Task: estimate the r2SCAN+U, scaled to measurement result for Mg27Te16Se7S4 (F-43m, No. 216).
Answer: Mn²⁺ luminescence energy from r2SCAN+U 2.66 eV

Q: What does hybrid DFT (HSE06) give for chrysoberyl (Al2BeO4)?
A: The formation energy per atom is -3.09 eV atom⁻¹.
When Al2BeO4 (Pnma) is measured, the formation enthalpy is -2299 kJ/mol (orthorhombic).